KCoMnF7 in C2/c, no. 15 was studied in r2SCAN+U, where its largest altermagnetic splitting equals 0.45 eV, its mean altermagnetic splitting equals 0.153 eV and its lead of the best altermagnetic order over the best other equals 1.8 meV per magnetic atom.
CsFeO2 in I-42d was studied in DFT (r2SCAN), where its largest altermagnetic splitting equals 0.16 eV and its lead of the best altermagnetic order over the best other equals 102.9 meV per magnetic atom.
OsO2F in C2 was studied in r2SCAN+rVV10, where its largest altermagnetic splitting equals 0.50 eV, its mean altermagnetic splitting equals 0.131 eV and its lead of the best altermagnetic order over the best other equals 42.7 meV per magnetic atom.
Within r2SCAN+rVV10, MnSnO3(OH) in Cc, no. 9 is found to have a largest altermagnetic splitting of 0.34 eV, a mean altermagnetic splitting of 0.076 eV and a lead of the best altermagnetic order over the best other of 4.1 meV per magnetic atom.
MgMn2(BO3)2 in P21212, no. 18 was studied in r2SCAN+U, where its largest altermagnetic splitting equals 0.36 eV, its mean altermagnetic splitting equals 0.076 eV and its lead of the best altermagnetic order over the best other equals 0.5 meV per magnetic atom.
Li2Cu2F7 in Cc, no. 9 was studied in DFT (r2SCAN), where its largest altermagnetic splitting equals 0.45 eV, its mean altermagnetic splitting equals 0.164 eV and its lead of the best altermagnetic order over the best other equals 4.5 meV per magnetic atom.
Within DFT (r2SCAN), perovskite TlCrO3 is found to have a largest altermagnetic splitting of 0.09 eV, a mean altermagnetic splitting of 0.017 eV and a lead of the best altermagnetic order over the best other of 4.7 meV per magnetic atom.
Within DFT (r2SCAN), Li3MnPS in I212121, no. 24 is found to have a largest altermagnetic splitting of 0.53 eV, a mean altermagnetic splitting of 0.153 eV and a lead of the best altermagnetic order over the best other of 20.5 meV per magnetic atom.